Computed values

We ran optB88-vdW//rev-vdW-DF2 on the loss of one F atom from adsorbed MoF6 to the Mo(321) surface, leaving MoF5* and F*, at a CO precoverage of 7.2 per nm² (surface cell area 1.11 nm²) (remark: the same calculation in rev-vdW-DF2 missed its lab check on clean surfaces' barriers; the layer rearranges into a higher form than its reference, and a lower one may exist) and found that its energy of the activated complex relative to the reactant in the gas phase is -1.93 eV.
We ran optB88-vdW//rev-vdW-DF2 on the reaction Ru(cymene)(chd)* → Ru(cymene)* + chd* on Ru(0001) precovered with 3.8 NH per nm² (1.59 nm² cell, chd: 1,3-cyclohexadiene, cymene: p-cymene) (remark: the same calculation in rev-vdW-DF2 missed its lab check on clean surfaces' barriers; the path may rise further; any barrier to entering the layer is left out; only an estimate, as no saddle converged) and found that its energy of the activated complex relative to the reactant in the gas phase is 0.14 eV.
When the reaction chd* → cyclo[CH2CHCHCHCHCH]* + H* on Rh(111) precovered with 9.9 F per nm² (1.01 nm² cell, chd: 1,3-cyclohexadiene) is calculated with RPBE//rev-vdW-DF2 (remark: any barrier to entering the layer is left out), the energy of the activated complex relative to the reactant in the gas phase is -0.25 eV.